{"compound": "La2CuO4", "space_group": "Cmce", "system": "(001) surface, ending in half a plane of O over O", "method": "r²SCAN", "surface energy [J/m2]": 1.1}
{"compound": "SrFe₃O(PO₄)₃(101̄)", "space_group": "No. 11", "system": "SrO-terminated, with P beneath", "method": "r2SCAN+U", "surface energy [J/m2]": 2.0}
{"compound": "BaSn₂Sb₂(011̄2)", "space_group": "No. 166", "system": "Sn-terminated, with Sb beneath", "method": "r2SCAN+rVV10", "surface energy [J/m2]": 0.5}
{"compound": "AuBe5-type HfNi₅(110)", "system": "terminated by a half-occupied layer of Ni, with HfNi₃ beneath", "method": "r²SCAN", "surface energy [J/m2]": 2.5}
{"compound": "BaCu₃O₄(001)", "space_group": "No. 65", "system": "terminated by a half-occupied layer of Ba, with Cu₃O₄ beneath", "method": "r²SCAN", "surface energy [J/m2]": 0.6}
{"compound": "C₄H₄BrCsN₂O₃(111)", "space_group": "No. 14", "system": "H-terminated, with OHBr beneath", "method": "r2SCAN+rVV10", "surface energy [J/m2]": 0.2}
{"compound": "A-site-ordered spinel CuInCr₄S₈(110)", "system": "S-terminated, with CrS and CuInCr₂S₄ beneath", "method": "r²SCAN", "surface energy [J/m2]": 0.8}
{"compound": "Sc4O5", "space_group": "I4/m", "system": "(101) surface, ending in O over Sc, O and Sc", "method": "r²SCAN", "surface energy [J/m2]": 1.5}